When Sb replacing S in Ba$_2$SH$_2$ in P$\bar{3}$m1, #164 (substitution level 1/6) is calculated with r²SCAN, the substitution energy E$_{sub}$ is 3.86 eV.
When Sb replacing Te (site 2 of 2) in Ba$_4$SeTe$_3$ in Pmmm, #47 (substitution level 1/12) is calculated with PET-OMat-S (machine-learned potential), the substitution energy E$_{sub}$ is 2.16 eV.